Computed values

crystal	case	functional	remark	difference in gas-referenced transition-state energy between the covered and clean surfaces (covered − clean) [eV]
reaction SiH3CH3* → CH3* + SiH3* on Si-terminated PtSi(011) (axes b < a < c) precovered with 5.1 F per nm²	A = 1.58 nm²	optB88-vdW//rev-vdW-DF2	the same calculation in rev-vdW-DF2 missed its lab check on clean surfaces' barriers; it binds differently on the clean surface	0.71